Compound	Space group	Case	Functional	Remark	Lowest stable defect charge state [e]
tetragonal ZrO₂	-	Hf(Zr) center	DD-RSH-CAM	-	0.00
zinc-blende GeSi	F-43m	Ag on Ge's site	r2SCAN with HSE06 band edges	a charge may not be stable; a further charge may be stable	-2
4H-SiC	P6₃mc	Au(Si) center, on the 2b site with 4 C neighbours at a mean 1.89 Å	HSE	-	-3
ferroelectric LiTaO₃	R3c	Sb(Ta) center	HSE	a further charge may be stable	-2